1. V_Si near the SiO2/Si0.5Ge0.5(001) interface (Si0.5Ge0.5 pseudomorphic to Si), 4.9 Å into the Si0.5Ge0.5 from interface 1, at a site bonded to 2 Ge + 2 Si: TASK (remark: one site in one model; a nearby site is lower; a lower state of another sort isn't counted; the same calculation in HSE06 missed its lab check) transition level above valence band of Si0.5Ge0.5 (-1/-2) 0.27 eV